First-principles data

Zn3Fe9(PO4)8 (space group No. 2)
functional: r2SCAN+U
mh* (∥ c): 47 m_e